Calculated properties

Compound & Symmetry & Case & Functional & Remark & Result \\
\hline
OH-covered monoclinic ZrO$_2$($\bar{1}$11) (2.3 terminal OH nm⁻², 2.3 bridging OH nm⁻², 2.3 H$_2$O nm⁻²) & - & band of the Zr-O stretch of OH bonded to Zr (3 modes per cell), 1.3 nm² supercell & r²SCAN+rVV10 & such values missed their lab check in r2SCAN+rVV10; less sure, as it couples to atoms that were held & lowest harmonic normal-mode frequency within the band 473 cm^-1; max. harmonic freq. in the band 481 cm^-1 \\
In-Ga-Zn oxide (amorphous, 4:1:1 metal atomic ratio) & - & O atom (bonded to 3 In and 1 Zn at 1.99 to 2.40 Å), defect-free, melt-quenched sample 3 & LAK on r²SCAN geometries & such values missed their lab check; a learned potential made the glass & C_Q(¹⁷O) -2.43 MHz \\
a-SiO$_2$ (4.1 OH/nm²) & - & band of the umbrella of SiH3 bonded to O (one mode per cell) at the reacting site after the step O-H* + SiH3(NiPr2) → O-SiH3* + HNiPr2, 1.5 nm² supercell & r²SCAN+rVV10 & not checked against measurements; one small patch, and a learned potential made the glass; the product may have lower forms & IR intensity per cell with the field normal to the surface 5.5 km/mol \\
the gas-phase ion-pair formation e⁻ + Ir(CO) → Ir⁻ + CO⁺ + e⁻ & - & - & ωB97M-V//ωB97X-D3(BJ) & not checked against measurements & reaction threshold energy from thermochemistry at 0 K 15.30 eV \\
intralayer interstitial S in free-standing monolayer PtS$_2$ (1T phase) & - & - & HSE06 & depends on the cell's size; the same atoms are lower as another defect; a hybrid suits the metal reservoir poorly; not checked against measurements & E$_f$ (q = 0) vs. α-S 3.98 eV; E$_{form}$ of the neutral defect, Pt-rich 4.70 eV; E$_{form}$ of the neutral defect, S-rich 3.98 eV \\
rutile TiO2 with 2 Ga for Ti and 1 O vacancy in 12 formula units & - & lowest arrangement found, stress-free, space group Pmm2, the ideal rutile cell's axes a ≤ b, single domain at 0 K and fixed strain & PBEsol & the same calculation in r2SCAN+rVV10 missed its lab check; a very soft mode makes the permittivity uncertain along one axis; functionals disagree over twofold along one direction; the cell is polar, so this may be a frozen ferroelectric's response; its symmetry isn't settled; undoped rutile TiO2 comes out much too soft & lowest principal static k-value 87.8; intermediate principal static dielectric constant 141; max. principal static k-value 6580 \\
the second intermediate in the aqueous cleavage of the In-As bond of In(OH)2(H2O)-AsH2 (a cluster model of InAs) by water (helped by NH3) & - & 3 further explicit waters, etchant at 1 mol/L, a path on which the metal first binds the new group; at this point: with the bond whole and a new group other than water on the metal & B3LYP-D4/C-PCM & - & In-As bond distance (bond to the leaving group) 2.869 angstrom; new-bond length d(In–N) 2.298 angstrom; entering group–reaction centre–leaving group bond angle 88 deg \\
Ti(NMe2)4 adsorbed on Si0.5Ge0.5(100)-(2×1), with one Cl on each dimer atom & - & coverage 0.82 × 10¹⁴ cm⁻², molecular state & rev-vdW-DF2//r²SCAN+rVV10 & not checked against measurements; the gap nearly closes, so it's sensitive to the cell and method; one random arrangement of the alloy; at best metastable, as a reacted form is lower in r2SCAN+rVV10 & E$_{ads}$ (negative for stable adsorption) -0.55 eV \\
otherwise clean GaAs(111)B-2×2 & - & reaction C2H5* → C2H5(g) (desorption of a radical) at a surface As adatom, adjacent to a bare arsenic site, in-plane cell area 1.66 nm² & RPBE//r²SCAN+rVV10 & not checked against measurements & energy of desorption 0.44 eV \\
Rh$_2$Si (rhodium silicide) & Pnma, orthorhombic & interstitial chlorine ($\mathrm{Cl_{i}}$) & r2SCAN & a host atom left its site as it relaxed & defect relaxation volume (192-site supercell) 23.1 Å³; nearest defect atom–Si distance 2.14 angstrom; Q$_{Bader}$(Cl), defect atom -0.71 e \\
gaseous HfF3(OH) & - & name: trifluoro(hydroxo)hafnium & PBE0-D3(BJ)//ωB97X-D3(BJ) & not checked against measurements & vertical ionisation energy (VIE) 12.72 eV; adiabatic ionisation energy 11.89 eV; EA (adiabatic) 0.06 eV; anion VDE 1.88 eV \\
gas-phase reaction Se(tBu)2 → Se(tBu) + tBu & - & - & PBE0-D3(BJ) & - & bond dissociation enthalpy at 298 K 221.1 kJ mol⁻¹; reaction entropy ΔS$_r$ (298 K, 1 bar) 204 J/(mol K) \\
Ta(NH2)F5 adsorbed on N-terminated ε-TaN(10-11) & - & - & optB88-vdW//rev-vdW-DF2 & the same calculation in rev-vdW-DF2 missed its lab check; a bond is so stretched that an adsorbate may be little more than its pieces; some starts fell apart, so it may be short-lived & formation energy taking Ta(s), HF(g), NH$_3$(g) and H$_2$(g) as the reference states -10.00 eV \\
the gas-phase silylation Nb(CH3)3Cl2 + SiH4 → Nb(SiH3)(CH3)3Cl + HCl & - & - & transition-state theory with Eckart tunneling on PW6B95-D3(BJ)//ωB97X-D3(BJ) & not checked against measurements & common logarithm of the high-pressure limiting rate coefficient in cm³ molecule⁻¹ s⁻¹ at 100 °C -36.7; common logarithm of the high-pressure limiting rate coefficient in cm³ molecule⁻¹ s⁻¹ at 200 °C -31.5; common logarithm of the high-pressure limiting rate coefficient in cm³ molecule⁻¹ s⁻¹ at 300 °C -28.1; common logarithm of the high-pressure limiting rate coefficient in cm³ molecule⁻¹ s⁻¹ at 400 °C -25.7 \\
baddeleyite-type HfO$_2$ & - & carbon–silicon complex ($\mathrm{C_{O}}$–$\mathrm{Si_{Hf}}$), lowest-energy configuration for each charge state & DD-r²SCAN & not checked against measurements & trace of the relaxation volume tensor for q = -2, E$_F$ at the VBM 8.3 Å³; relaxation volume in charge state -2 with the Fermi level at the conduction band minimum 5.8 Å³; ∂E^f/∂ε$_{biax}$, (001) plane, tensile ε > 0, q = -2, E$_F$ = VBM -51 meV/%; first derivative of the defect formation energy with respect to tensile strain, [100] uniaxial stress, q = -2, Fermi level pinned at the top of the valence band -200 meV/% \\
AlN (aluminum nitride) & P6$_3$mc, hexagonal & ordered alloy with scandium at a site fraction x = 1/2 on the aluminum sublattice, wurtzite, charge-neutral AlScN$_2$ supercell, space group P3m1, Sc occupying entire (0001) planes, uniaxial tension along [0001], other stress components relaxed & r2SCAN & - & volume strain ε$_V$ in tension at ε = 15% 7.8 %; volume strain ε$_V$ in tension at ε = 17.5% 9.8 %; volume strain ε$_V$ in tension at ε = 20% 12.1 %; volume strain ε$_V$ in tension at ε = 22.5% 14.5 % \\